Computed values

Ti3WRu4 in R-3m, rhombohedral, neutral Ru on the Ti site (Ru_{Ti}) (site 2 of 2), 32-atom cell, chemical potentials of the pure elements by PET-MAD-S 1.6 (machine-learned potential) → formation energy 2.2 eV
CaPd2GeSi in I4mm, (100) surface, 4.2 Å film by DFT (PBEsol) (remark: doubtful) → density of states within about 0.2 eV of the Fermi level 0.637 states/eV per atom
TaNb4Se2S2 in C2/m, monoclinic, neutral Ta on the Se site (Ta_{Se}), supercell size: 27 atoms by HSE06 hybrid DFT → density of states within about 0.4 eV of the Fermi level 0.416 states/eV per atom
Ti2SnS6 in P-31m by rev-vdW-DF2 → formation energy -1.1 eV per atom
In2HfSe3 in P21/m, Pb substituting for In (6-fold site), 1 in 8 by HSE06 hybrid DFT → theoretical widest gap near the Fermi level 0.260 eV, theoretical gap between filled and empty levels 0.000 eV
Ca6Pd2Ge in P31m, trigonal, neutral Pd-site vacancy (V_{Pd}), 27-atom cell, chemical potentials of the pure elements by PET-MAD-S 1.6 (machine-learned potential) → formation energy 1.6 eV
KCdFBrCl in Pm, monoclinic by PBEsol+D3 (remark: doubtful) → hole mass (harmonic mean over directions) 1.278 m_e
BaYCuSe3 in P2_1/m, monoclinic by DFT (PBEsol) → mean electron effective mass 0.47 electron masses
Pd8InGa2 in Immm, (001) surface, 6.1 Å film by HSE06 hybrid DFT → theoretical band gap 0.0 eV
MgRuGa, slab model of the (110) surface, ≈14 Å thick, Ga → Sn substitution at the outermost Ga sites by DFT (PBEsol) → density of states within about 0.2 eV of the Fermi level 0.768 states/eV per atom
K2AuAgO4 in Amm2, orthorhombic, neutral Au-site vacancy (V_{Au}), supercell size: 32 atoms by HSE06 hybrid DFT → mean outward shift of the defect site's first shell of neighbours 0.102 Å, largest shift of a host atom 0.231 Å
CsFeGaF6 in P312, (11-20) surface, 5.4 Å film by HISS (remark: doubtful: the result may have an error that comes from the set-up or the analysis) → largest spin moment on one atom 3.454 μB
Rb2NaHgF6 in I4/m, tetragonal, substitutional Ba impurity at the Rb site (Ba_{Rb}), 1 out of 6 by r2SCAN meta-GGA → substitution energy -5.8 eV
Pb4SnSe2Te3 in C2/m, monoclinic, (010) surface, slab thickness = 4.4 Å by r2SCAN meta-GGA → mean distance to the nearest neighbour 2.912 Å, distance between the film's outermost nuclei 2.466 Å, shortest distance between two atoms 2.745 Å
Ru in R-3m, (0001) surface, 17.1 Å film by PET-MAD-S 1.6 (machine-learned potential) → surface energy 2.6 J/m²
CaGa4O7 in C2/c, monoclinic, substitutional Ru impurity at the Ga site (Ru_{Ga}) (site 2 of 2), 1 out of 16 by r2SCAN meta-GGA → theoretical gap between filled and empty levels 0.970 eV
Co3Cu4Ni in Pm, monoclinic by r2SCAN meta-GGA (remark: doubtful: it includes the strain energy of another functional's geometry) → formation energy 0.1 eV per atom
Ta4Ru3Al in P4/mmm, tetragonal by PET-OMAD-S (machine-learned potential) → elastic constant C44 92.90 GPa, Poisson's ratio (Hill average) 0.330, longitudinal speed of sound in a polycrystal 4.820 km/s, transverse speed of sound in a polycrystal 2.430 km/s, elastic Debye temperature 323.5 K
Sc3In3Al2N8 in P3m1, trigonal by r2SCAN meta-GGA → lattice constant a 6.866 Å, lattice constant c 5.365 Å
PdAl4Si in R-3m by vdW-DF-cx (remark: doubtful: it includes the strain energy of another functional's geometry) → formation energy -0.3 eV per atom
HfZr2Ag in P4/mmm, tetragonal, (110) surface, slab thickness = 11.1 Å by HSE06 hybrid DFT (remark: doubtful: it includes the strain energy of another functional's geometry) → surface energy 1.7 J/m²
Rb2Sb2SSe3 in P1, triclinic, substitutional Cl impurity at the Se site (Cl_{Se}) (site 2 of 3), 1 out of 12 by r²SCAN0 → theoretical widest gap near the Fermi level 2.440 eV, theoretical gap between filled and empty levels 2.440 eV, net spin moment of the cell 1 μB, largest spin moment on one atom 0.321 μB
Sn3Se2S4 in P-1, triclinic, two-dimensional (2D) nanosheet, 2-layer slab by r²SCAN+D3(BJ) → electron affinity 5.2 eV
Zr6RhAs2 in P31m, trigonal, neutral interstitial N (N_{i}), 27-atom cell, chemical potentials of the pure elements by PET-OMat-S (machine-learned potential) (remark: doubtful) → formation energy -1.6 eV